Simulation summary

Task: estimate the ωB97M-V//ωB97X-D3(BJ) result for gaseous Ir(Me-amd)⁻ (rearranged, anion of: (N,N'-dimethylacetamidinato)iridium).
Answer: GS spin multiplicity 2

Task: estimate the optB86b-vdW on r2SCAN geometries result for Li migration by the interstitial mechanism in TiSi2 (Fddd) (axes a < b < c) (remark: not checked against measurements).
Answer: energy barrier for migration parallel to [110] 0.42 eV, barrier to long-range 3D migration 0.62 eV and formation energy of the highest transition state for Li migration, referenced to bulk Li 2.76 eV

Task: estimate the r2SCAN with HSE06 band edges result for the Ge_Si defect in sinoite (disilicon dinitride oxide) (under the most favourable growth conditions for the dopant, Δμ_Ge = 0 eV and Δμ_Si = -1.69 eV relative to the elemental phases) (remark: not checked against measurements).
Answer: formation energy in the 0 charge state with the Fermi level at the valence band maximum 1.35 eV, formation energy in the -1 charge state with the Fermi level at the valence band maximum 7.17 eV, formation energy in the -2 charge state with the Fermi level at the valence band maximum 11.91 eV and formation energy for EF in the middle of the band gap 1.35 eV

Q: What does r2SCAN+rVV10 give for hexafluorobutadiene adsorbed on bare W(110) (coverage 0.88 per nm², intact) (remark: at best metastable, as a reacted form is lower in r2SCAN+rVV10)?
A: The E_def,surf is 0.25 eV, the ΔE_def of the adsorbate is 4.50 eV, the interaction energy of the deformed adsorbate and surface is -7.93 eV and the non-local dispersion part of the adsorption energy is -0.74 eV.

Q: What does optB88-vdW//rev-vdW-DF2 give for the reaction AlBr* → Al* + Br* on Mo(110) (remark: the same calculation in rev-vdW-DF2 missed its lab check; an earlier saddle may be higher; the saddle is mainly another motion than the bond's breaking)?
A: The activation energy from the adsorbed reactant is 0.08 eV and the Ea,app (from the gas-phase reactant) is -2.61 eV.

Q: What does LC-ωPBE-D3(BJ)/SMD//B3LYP-D4 give for Si–O bond cleavage in Si(OSiH3)3-OH (a cluster model of SiO2) by H2F3⁻ in aqueous solution (3 extra explicit H2O, [etchant] = 1 M, associative alternative to the lowest pathway found) (remark: this method missed its lab check)?
A: The ΔG‡(25 °C, largest rise from reactants or any earlier minimum) is 60.2 kJ mol⁻¹.

Task: estimate the DFT (r2SCAN) result for an O atom (bonded to 2 In, 1 Ga and 1 Zn; 2.67 Å from the defect) at interstitial H (charge -1; as H on metal; nearest metals Zn at 1.7 Å, Zn at 1.7 Å, In at 3.0 Å, In at 3.2 Å and Ga at 3.3 Å) in a-In–Ga–Zn–O with cation ratio In:Ga:Zn = 3:1:2 (remark: not checked against measurements; a learned potential made the glass; the structure isn't a minimum in HSE06; usually not the lowest form at this charge; includes a lasting rearrangement of the glass; without the cell's charged background, about 0.2 eV higher per unit of positive charge; with the core hole its sign may differ).
Answer: initial-state oxygen 1s core-electron binding energy minus its mean value in the film without defects 0.19 eV and O 1s binding energy shift in the initial-state approximation, relative to the same atom without the defect -0.31 eV

Q: What does DFT (r2SCAN) give for an O atom (bonded to 1 In and 3 Zn; 3.26 Å from the defect) at an O vacancy (charge 0; the missing O was bonded to 1 In and 3 Zn; nearest metals In at 1.5 Å, Zn at 1.5 Å, Zn at 2.4 Å, Zn at 2.9 Å and In at 3.5 Å) in amorphous In-Ga-Zn oxide (In:Ga:Zn = 5:1:6) (remark: such values missed their lab check; a learned potential made the glass; it may ionize in a larger cell)?
A: The ¹⁷O quadrupole coupling constant (C_Q) is 2.37 MHz and the ηQ is 0.29.

Task: estimate the LAK on r2SCAN geometries result for an In atom (with a share of the trapped electrons; neighbours O at 2.09, 2.09 and 2.15 Å; nearest metal Ga at 2.62 Å; 3.93 Å from the defect) at interstitial H (charge -1; as a hydroxyl; nearest metals Ga at 2.2 Å, In at 2.5 Å, Zn at 2.6 Å, Ga at 2.7 Å and Ga at 2.8 Å) in amorphous InGaZnO4 (cooled at 3 K/ps) (remark: such values missed their lab check, which had only other elements; a learned potential made the glass; it may ionize in a larger cell; metals trap two of the electrons, and in HSE06 such forms are almost never as stable as charge +1; includes a lasting rearrangement of the glass).
Answer: ¹¹⁵In quadrupolar coupling constant C_Q -322 MHz and ηQ 0.72

Q: What does HSE06 (partly with r2SCAN force constants) + T-matrix and Boltzmann transport give for the Ti_C defect in 4H-silicon carbide (4H structure, Ti relaxed to an interstitial-like position next to the vacant hexagonal carbon site, defect charge +2, excluding scattering by free carriers, mean over crystal directions) (remark: the same calculation in r2SCAN missed its lab check on dopants that give free carriers; the defect's scattering is probably a little low; from a small supercell, whose images affect the defect strongly)?
A: The critical defect concentration for a 10% drop in κL at room temperature is 2.1e+18 per cm³ and the critical defect concentration for a 50% drop in κL at room temperature is 3.6e+19 per cm³.

Task: estimate the r2SCAN+rVV10 result for h-BN-like ZnO with 8.33% Sr substitution on the cation sublattice, layers constrained to be planar (σ = 0, single SQS configuration, Zn44Sr4O48) (remark: not checked against measurements).
Answer: E − Ewz 118.3 meV per formula unit

Q: What does CCSD(T)//ωB97X-D3(BJ) give for the gas-phase dissociative ionization e⁻ + TeEt2 → TeEt + C2H5⁺ + 2 e⁻ (remark: not checked against measurements)?
A: The thermochemical threshold at 0 K is 10.24 eV.

Task: estimate the ωB97M-V//ωB97X-D3(BJ) result for the gas-phase dissociation TeEt2⁺ → TeEt + C2H5⁺ (remark: not checked against measurements).
Answer: dissociation energy D_0 2.50 eV

Task: estimate the rev-vdW-DF2//r2SCAN+rVV10 result for HBr on Si(100)-(2×1) with each dimer atom capped by a single Cl (not dissociated, surface concentration 0.85E14 cm-2) (remark: not checked against measurements).
Answer: adsorption energy E_ads (negative = exothermic) -0.14 eV

Task: estimate the DFT (PBEsol) result for randomly distributed Ge_Si substitutional defects in molybdenum disilicide (I4/mmm) (concentration 5% on the silicon sublattice, 3.2 per 100 sites overall).
Answer: root-mean-square displacement of atoms from their ideal lattice positions 0.02 angstrom and largest principal strain against the perfect crystal at equal volume (in any cell, uncertain by up to 2 points) 0.1 %

Q: What does RPBE ΔSCF on r2SCAN+rVV10 geometries give for a surface Ru atom (bonded to 6 Al and 4 Ru, and to Br of the adsorbate; 0.1 Å above the adsorbate-free surface's top heavy atom; one of 4 alike) beside reacted Br2 (split into 2 × Br (on Ru)) on clean RuAl(110) slab (adsorbed at a surface density of 1.00 × 10¹⁴ per cm²) (remark: its lab check passed, but had no case like this; other products may be lower)?
A: The EB(Ru 3d5/2) − EB(substrate Ru 3d5/2) is 0.06 eV.